DFT results

| Crystal | Space group | Theory | Result | measured |
|---|---|---|---|---|
| zinc gallium bromide (ZnGa2Br4) | No. 70 | r2SCAN+D4 | volume 34 Å³ per atom | - |
| ScAlF6 | R-3 | r2SCAN+rVV10 | volume 12 Å³ per atom | - |
| Cs8Sb2O9 | No. 12 | r²SCAN | volume 27 Å³ per atom | - |
| intermetallic YMgCu4 | No. 216 | r²SCAN | volume 15 Å³ per atom | - |
| sodium aluminum selenide (NaAlSe2) | No. 140 | r²SCAN | electronic permittivity by r2SCAN 4.99 | - |
| (2/3 ML F + 1/3 ML N)/Ge(111) under an applied strain of +1% | - | LDA | grafting energy 0.951 eV per site; ionisation potential 6.47 eV; electron affinity 6.47 eV | - |
| beryllium aluminum oxide (BeAl2O4) | No. 164 | r²SCAN | shear modulus 152 GPa; Young's modulus 372 GPa | BeAl2O4 (chrysoberyl, Pnma): shear modulus 160 GPa (single crystal, 298 K, isotropic average); BeAl2O4 (Pnma): Young's modulus 446 GPa |
| LaCBr | C2/m | r2SCAN+rVV10 | volume 25 Å³ per atom | - |